Computed values

[PBE0] monoclinic HfO2 (#14), La_Hf (remark: the host may rearrange around La_Hf(+1); the host may rearrange around La_Hf(+2)): transition level above valence band (+2/+1) = 0.59 eV
[r²SCAN with HSE06 band edges] triclinic MgCaP2O7 (#2), V_Mg: transition level above valence band (+2/+1) = 0.32 eV, transition level below conduction band (+2/+1) = 6.89 eV, transition level above valence band (-1/-2) = 2.46 eV, transition level below conduction band (-1/-2) = 4.75 eV
[HSE06] orthorhombic SnIn2O5 (#63), Zr_In: transition level above valence band (+1/0) = 2.89 eV, transition level below conduction band (+1/0) = 0.03 eV
[HSE06] 2H-WSe2 (#194), Ir_W: transition level above valence band (+1/0) = 0.69 eV, transition level below conduction band (+1/0) = 0.83 eV, transition level above valence band (0/-1) = 0.95 eV, transition level below conduction band (0/-1) = 0.57 eV
[HSE06] orthorhombic SnCaO3 (#62), V_Ca (remark: further charges may be stable): transition level above valence band (+2/-2) = 1.42 eV, transition level below conduction band (+2/-2) = 2.76 eV
[HSE06] monoclinic MgP2O6 (#15), N_O, site 8f at 0.08 0.11 0.15: transition level above valence band (0/-1) = 2.38 eV, transition level below conduction band (0/-1) = 5.36 eV
[r²SCAN+rVV10 with HSE06 band edges] alphaII-VO5P, Co_V: transition level above valence band (+1/0) = 0.00 eV, transition level below conduction band (+1/0) = 3.10 eV, transition level above valence band (0/-1) = 1.41 eV, transition level below conduction band (0/-1) = 1.69 eV, transition level above valence band (-1/-2) = 2.40 eV, transition level below conduction band (-1/-2) = 0.70 eV
[r²SCAN with HSE06 band edges] monoclinic La3ONS2 (#12), S_O: transition level above valence band (+1/0) = 0.56 eV, transition level below conduction band (+1/0) = 2.37 eV
[r²SCAN+rVV10 with HSE06 band edges] LaSb3Te6 (P21/m), Sn on Sb's site, site 2e at 0.61 0.25 0.14: transition level above valence band (0/-1) = 0.01 eV, transition level below conduction band (0/-1) = 0.83 eV
[HSE06] orthorhombic Mg5B3O9F (#62), S_F (remark: further charges may be stable): transition level above valence band (0/-1) = 2.77 eV, transition level below conduction band (0/-1) = 4.50 eV
[DD-RSH-CAM] monoclinic Ag3LaP2S8 (#15), H_i: transition level above valence band (+1/-1) = 2.34 eV, transition level below conduction band (+1/-1) = 1.32 eV
[r²SCAN with HSE06 band edges] Na3As-type Li3P, Se_P: transition level above valence band (+1/0) = 1.27 eV, transition level below conduction band (+1/0) = 0.04 eV
[r²SCAN with HSE06 band edges] monoclinic Mo2HfO8 (#15), Nb_Hf (remark: further charges may be stable): transition level above valence band (+1/0) = 3.54 eV, transition level below conduction band (+1/0) = 0.84 eV
[HSE06] GaP, Si_P: transition level above valence band (0/-1) = 0.16 eV, transition level below conduction band (0/-1) = 2.08 eV [observed: GaP (F-43m): defect level above the valence band 0.204 eV (for Si, acceptor, luminescence); GaP (zincblende, F-43m): defect level above the valence band 0.21 eV (for Si, shallow acceptor, P site)]
[DD-RSH-CAM] lithium niobate-type TiMgO3, Nb_Ti: transition level above valence band (+1/0) = 4.98 eV, transition level below conduction band (+1/0) = 1.48 eV
[r²SCAN with HSE06 band edges] monoclinic In2HgCu2S5 (#8), N_S, site 2a at 0.29 0 0.53: transition level above valence band (0/-1) = 0.03 eV, transition level below conduction band (0/-1) = 0.72 eV